- atomic F adsorbed on GaN(0001), with three Cl for every four top Ga atoms, coverage 0.95 per nm², reacted: on 1 Ga, Cl came loose from the slab, and in the surface 5 Ga-Cl bonds opened and 3 Ga-Cl bonds formed: ωB97M-V//r2SCAN+rVV10 (remark: not checked against measurements; the slab has an unscreened polarization field; other products may be lower) adsorption energy with surface reaction, referenced to the gas-phase molecule (exothermic negative) -1.97 eV
- HfCp(NMe2)3 adsorbed on bare rutile TiO2(110), coverage 0.87 per nm², reacted: split into HfC9H17N2 (on O and Ti) and C2H6N (on Ti), 1 Hf-N bond opened: RPBE-D3//r2SCAN+rVV10 (remark: not checked against measurements; depends on the slab's thickness; other products may be lower) adsorption energy with surface reaction, referenced to the gas-phase molecule (exothermic negative) -2.52 eV
- GaMe3 adsorbed on bare amorphous InGaZnO4, coverage 0.86 per nm², reacted: split into GaC2H6 (on O) and CH3 (on Ga), 1 Ga-C bond opened: RPBE-D3//r2SCAN+rVV10 (remark: not checked against measurements; one small patch, and a learned potential made the glass; other products may be lower) adsorption energy with surface reaction, referenced to the gas-phase molecule (exothermic negative) -2.25 eV
- SF6 adsorbed on Si(100)-(2×1), with one OH and one H on each dimer, and every OH on the same side of the row, coverage 0.85 per nm², reacted: split into SF4 (unbound) and 2 × F (on Si), 2 S-F bonds opened: RPBE-D3//r2SCAN+rVV10 (remark: not checked against measurements; other products may be lower) adsorption energy with surface reaction, referenced to the gas-phase molecule (exothermic negative) -4.05 eV
- PH3/Ni(111), clean surface, coverage 1.20 per nm², reacted: split into PH (on Ni) and 2 × H (on Ni), 2 P-H bonds opened: vdW-DF2 (remark: the same calculation in r2SCAN+rVV10 missed its lab check; other products may be lower) adsorption energy with surface reaction, referenced to the gas-phase molecule (exothermic negative) -1.32 eV
- NF3 adsorbed on bare Ge(100), with buckled dimers (p(2×2)), coverage 0.78 per nm², reacted: split into NF2 (on Ge) and F (on Ge), 1 F-N bond opened: ωB97M-V//r2SCAN+rVV10 (remark: the same calculation in r2SCAN+rVV10 missed its lab check; other products may be lower) adsorption energy with surface reaction, referenced to the gas-phase molecule (exothermic negative) -3.70 eV
- tBuOH adsorbed on bare monoclinic HfO2(-111), coverage 0.76 per nm², reacted: split into C4H9O (on Hf) and H (on O), 1 O-H bond opened: rev-vdW-DF2//r2SCAN+rVV10 (remark: other products may be lower) adsorption energy with surface reaction, referenced to the gas-phase molecule (exothermic negative) -1.67 eV
- MoF6 on amorphous Al2O3 (7.2 F per nm²), coverage 0.90 per nm², reacted: MoOF6 (with O from the surface, on Al): r2SCAN+rVV10 (remark: not checked against measurements; one small patch, and a learned potential made the glass; the surface is metastable, as it has a lower form; other products may be lower) adsorption energy with surface reaction, referenced to the gas-phase molecule (exothermic negative) -2.58 eV
- NH2 adsorbed on TiN(111) with a full monolayer of NH at the next N lattice sites, coverage 1.08 per nm², reacted: NH3 (with H from the surface, unbound): RPBE (remark: not checked against measurements; an idealized termination; other products may be lower) adsorption energy with surface reaction, referenced to the gas-phase molecule (exothermic negative) -2.15 eV
- CF3COOH adsorbed on Ru(0001), with a full layer of H in fcc hollows, coverage 0.99 per nm², reacted: C2H2O2F3 (with H from the surface, on Ru): vdW-DF2 (remark: not checked against measurements; other products may be lower) adsorption energy with surface reaction, referenced to the gas-phase molecule (exothermic negative) -0.33 eV
- H2/Co(0001), clean surface, coverage 1.19 per nm², reacted: split into 2 × H (on Co), 1 H-H bond opened: r2SCAN+rVV10 (remark: this method missed its lab check; other products may be lower) adsorption energy with surface reaction, referenced to the gas-phase molecule (exothermic negative) -0.92 eV
- O3/Rh(111), clean surface, coverage 1.01 per nm², reacted: split into O (on Rh) and O2 (on Rh), 1 O-O bond opened: vdW-DF2 (remark: the same calculation in r2SCAN+rVV10 missed its lab check; other products may be lower) adsorption energy with surface reaction, referenced to the gas-phase molecule (exothermic negative) -4.99 eV
- MoO2Cl2/Cu(100), clean surface, coverage 0.99 per nm², reacted: split into MoO2Cl (on Cu) and Cl (on Cu), 1 Mo-Cl bond opened: r2SCAN+rVV10 (remark: this method missed its lab check; other products may be lower) adsorption energy with surface reaction, referenced to the gas-phase molecule (exothermic negative) -2.49 eV
- O3 adsorbate on dimerized Si0.5Ge0.5(100), 2×1 reconstruction, every dimer atom carrying exactly one H, coverage 0.82 per nm², reacted: split into O (on Si) and O2 (on Ge and Si), 1 O-O bond opened: r2SCAN+rVV10 (remark: not checked against measurements; one random arrangement of the alloy; other products may be lower) adsorption energy with surface reaction, referenced to the gas-phase molecule (exothermic negative) -7.62 eV
- SiH4 on a (2×1)-O overlayer at threefold hollows on W(110), θ_O = 1/2 ML, coverage 0.88 per nm², reacted: split into SiH3 (on W) and H (on W), 1 Si-H bond opened: r2SCAN+rVV10 (remark: not checked against measurements; other products may be lower) adsorption energy with surface reaction, referenced to the gas-phase molecule (exothermic negative) -1.55 eV
- SiMe2(NMe2)2 adsorbed on bare β-Ga2O3(010), coverage 0.73 per nm², reacted: split into SiC4H12N (on Ga and O) and C2H6N (on Ga), 1 Si-N bond opened: HSE06-D3//r2SCAN+rVV10 (remark: not checked against measurements; the surface is metastable, as it has a lower form; other products may be lower) adsorption energy with surface reaction, referenced to the gas-phase molecule (exothermic negative) -4.14 eV
- CF adsorbed on β-Si3N4(0001) with 6.0 NH2 and 6.0 NH per nm², coverage 0.67 per nm², reacted: CH2NF (with NH2 from the surface, on Si): rev-vdW-DF2//r2SCAN+rVV10 (remark: not checked against measurements; other products may be lower) adsorption energy with surface reaction, referenced to the gas-phase molecule (exothermic negative) -2.48 eV
- WF6 on hydroxylated bixbyite In2O3(111) with 3.4 bridging OH per nm², coverage 0.56 per nm², reacted: split into WF5 (on O) and F (on In), 1 W-F bond opened: ωB97M-V//r2SCAN+rVV10 (remark: not checked against measurements; other products may be lower) adsorption energy with surface reaction, referenced to the gas-phase molecule (exothermic negative) -2.68 eV
- hydroxylated monoclinic ZrO2(-111) (4.5 bridging OH per nm²) with adsorbed SOCl2, coverage 0.75 per nm², reacted: split into SO (on O and Zr), HCl (with H from the surface, on Zr) and Cl (on Zr), 2 S-Cl bonds opened: rev-vdW-DF2//r2SCAN+rVV10 (remark: not checked against measurements; other products may be lower) adsorption energy with surface reaction, referenced to the gas-phase molecule (exothermic negative) -2.39 eV
- fluorinated wz-ZnO(10-10) (11.9 F/nm²) with adsorbed SiHCl3, coverage 0.75 per nm², reacted: split into SiHCl2 (on O) and Cl (on Zn), 1 Si-Cl bond opened: ωB97M-V//r2SCAN+rVV10 (remark: not checked against measurements; the surface is metastable, as it has a lower form; other products may be lower) adsorption energy with surface reaction, referenced to the gas-phase molecule (exothermic negative) -1.81 eV
- InMe3 adsorbed on dried amorphous SiO2, with strained, exposed Si and 1.4 free OH per nm², coverage 0.69 per nm², reacted: split into InC2H6 (on O) and CH3 (on Si), 1 In-C bond opened: RPBE-D3//r2SCAN+rVV10 (remark: the same calculation in r2SCAN+rVV10 missed its lab check; one small patch, and a learned potential made the glass; the surface is metastable, as it has a lower form; other products may be lower) adsorption energy with surface reaction, referenced to the gas-phase molecule (exothermic negative) -2.88 eV
- SiH(NMe2)3 adsorbed on bare Cu2O(111), coverage 0.81 per nm², reacted: split into SiC6H18N3 (on Cu and O) and OH (with O from the surface, unbound), 1 Si-H bond opened: RPBE-D3//r2SCAN+rVV10 (remark: not checked against measurements; other products may be lower) adsorption energy with surface reaction, referenced to the gas-phase molecule (exothermic negative) -3.39 eV
- WF6 on unpassivated AlN(10-10), coverage 1.08 per nm², reacted: split into WF4 (on Al and N) and 2 × F (on Al), 2 W-F bonds opened: RPBE-D3//r2SCAN+rVV10 (remark: not checked against measurements; other products may be lower) adsorption energy with surface reaction, referenced to the gas-phase molecule (exothermic negative) -6.15 eV
- SiMe2(NMe2)2 adsorbed on bare rutile SnO2(110), coverage 0.78 per nm², reacted: split into SiC4H12N (on O) and C2H6N (on Sn), 1 Si-N bond opened: HSE06-D3//r2SCAN+rVV10 (remark: not checked against measurements; depends on the slab's thickness; other products may be lower) adsorption energy with surface reaction, referenced to the gas-phase molecule (exothermic negative) -2.81 eV
- Cl2/Ta(110), clean surface, coverage 0.81 per nm², reacted: split into 2 × Cl (on Ta), 1 Cl-Cl bond opened: vdW-DF2 (remark: the same calculation in r2SCAN+rVV10 missed its lab check) adsorption energy with surface reaction, referenced to the gas-phase molecule (exothermic negative) -6.13 eV
- NH3 adsorbed on GaAs(110), with one OH on each top Ga and one H on each top As, coverage 0.74 per nm², reacted: NH4 (with H from the surface, unbound): HSE06-D3//r2SCAN+rVV10 (remark: not checked against measurements; the surface is metastable, as it has a lower form; other products may be lower) adsorption energy with surface reaction, referenced to the gas-phase molecule (exothermic negative) -1.34 eV
- trimethyl(pyrrolidino)silane adsorbed on bare α-MoO3(010), coverage 0.77 per nm², reacted: its Si on 1 O, rearranged, and in the adsorbate 1 Si-C bond opened and 1 C-N bond formed: rev-vdW-DF2//r2SCAN+rVV10 (remark: not checked against measurements; electrons probably enter the slab's conduction band, so it's sensitive to the cell and method; other products may be lower) adsorption energy with surface reaction, referenced to the gas-phase molecule (exothermic negative) -2.48 eV
- Si2H6 on Ir(111) precovered with 0.25 ML O in fcc sites, (2×2) cell, coverage 0.98 per nm², reacted: split into SiOH (with O from the surface, on Ir), 4 × H (on Ir) and SiH (on Ir and O), 4 Si-H and 1 Si-Si bonds opened: vdW-DF2 (remark: not checked against measurements) adsorption energy with surface reaction, referenced to the gas-phase molecule (exothermic negative) -4.11 eV
- HexSH adsorbed on bare RuO2(110), coverage 0.85 per nm², reacted: split into C6H13S (on Ru) and H (on O), 1 S-H bond opened: vdW-DF2 (remark: the same calculation in r2SCAN+rVV10 missed its lab check; other products may be lower) adsorption energy with surface reaction, referenced to the gas-phase molecule (exothermic negative) -2.39 eV
- Si2Cl6 on unpassivated NiAl(110), coverage 1.08 per nm², reacted: split into Si2Cl5 (on Ni) and Cl (on Al and Ni), 1 Si-Cl bond opened: vdW-DF2 (remark: the same calculation in r2SCAN+rVV10 missed its lab check; other products may be lower) adsorption energy with surface reaction, referenced to the gas-phase molecule (exothermic negative) -0.98 eV